Calculated properties

rhombohedral CsKCl₂ (#166), at 6 GPa | LDA | volume: 27.1 Å³ per atom